First-principles data

When the reaction SiH2Cl2(g) → SiHCl2* + H* (dissociative adsorption) at the two atoms of one dimer (bare Si and bare Si) on otherwise Br-covered Si(001)-2×1 (2.36 nm² cell) is calculated with RPBE//r2SCAN+rVV10 (remark: not checked against measurements), the ΔE_ads before reaction (negative if bound) is 0.17 eV and the reaction energy relative to the separated reactants is -1.08 eV.
When the reaction O-SiHCl2* + H → O-SiHCl* + HCl (ligand's removal by a hydrogen atom; following O-H* + SiHCl3 → O-SiHCl2* + HCl; the grafted Si is bonded to one O of the surface) on α-cristobalite SiO2(101) with 4.9 single silanols per nm² (1.63 nm² cell) is calculated with r2SCAN+rVV10 (remark: not checked against measurements; no other adsorption site was searched), the pre-reaction adsorption energy (negative = energetically favorable) is -0.07 eV.